Calculated properties

With PW91, we obtain for a strontium-on-lanthanum substitution in CeLaFe2Si2 (P4mm) (1 out of 4) (remark: doubtful: it includes the strain energy of another functional's geometry) a substitution energy of 0.98 eV.
With SevenNet-l3i5 (machine-learned potential), we obtain for a silver-on-platinum substitution in SrPdPtAs2 (Cmme) (1 out of 6) a substitution energy of 1.26 eV.
Calculations on a cobalt-on-magnesium substitution (4-fold site) in Mg2AlN2I (I-4m2) (1 out of 10) with SevenNet-0 (machine-learned potential) yield a substitution energy of 2.33 eV.
Calculations on N substituting for C in Si2GeC (P63mc) (1 in 8) with PET-MAD-S 1.6 (machine-learned potential) yield a substitution energy of 0.32 eV.
With RPBE, we obtain for a hafnium-on-titanium substitution (6-fold site) in ordered Ba0.5Sr0.5TiO3 (P4mm) (1 out of 6) (remark: doubtful: it includes the strain energy of another functional's geometry) a substitution energy of -1.28 eV.
With SevenNet-0 (machine-learned potential), we obtain for a europium-on-barium substitution in Ba2YCu3O8 (P4/mmm) (1 out of 4) a substitution energy of -1.33 eV.
With optB88-vdW, we obtain for Re substituting for Mo in MoSSe (P-3m1) (under -3% of biaxial strain in the (0001) plane (on the ordered crystal's own axes), 1 in 8) (remark: doubtful: it includes the strain energy of another functional's geometry) a substitution energy of 1.61 eV.
Calculations on a cobalt-on-copper substitution in AuCuSb2 (P-3m1) (1 out of 9) with GGA-PBE (remark: doubtful: it includes the strain energy of another functional's geometry) yield a substitution energy of -0.02 eV.
Calculations on Zn substituting for Cd in rock-salt CdS (Fm-3m) (1 in 16) with PBE+D3(BJ) (remark: doubtful: it includes the strain energy of another functional's geometry) yield a substitution energy of 0.21 eV.
With PET-MAD-S 1.6 (machine-learned potential), we obtain for a niobium-on-hafnium substitution in Hf2TiN3 (I4/mmm) (1 out of 10) a substitution energy of 1.31 eV.
Calculations on an arsenic-on-silicon substitution (next to 2 Co, 2 Ni and 6 Si) in CoNi3Si8 (Cmmm) (1 out of 16) with PET-OMat-S (machine-learned potential) yield a substitution energy of 0.94 eV.
With r²SCAN+SOC, we obtain for a tin-on-antimony substitution in ordered InP0.5Sb0.5 (R3m) (1 out of 7) (remark: doubtful: it includes the strain energy of another functional's geometry) a substitution energy of 0.89 eV.
With GGA-PBEsol, we obtain for an antimony-on-germanium substitution in ordered Sn0.25Ge0.5Si0.25O2 (C2) (1 out of 4) (remark: doubtful) a substitution energy of 2.31 eV.
With PBE+D3(BJ), we obtain for a gallium-on-silicon substitution (site 1 of 5) in SnSi5C6 (P3m1) (1 out of 15) (remark: doubtful: it includes the strain energy of another functional's geometry) a substitution energy of 2.19 eV.
With PET-MAD-S 1.6+D3(BJ) (machine-learned potential), we obtain for an iodine-on-sulfur substitution in GeSSe (P3m1) (1 out of 9) a substitution energy of 0.01 eV.
With LDA, we obtain for Ga substituting for Nb in NbC (F-43m) (1 in 16) (remark: doubtful: it includes the strain energy of another functional's geometry) a substitution energy of 2.03 eV.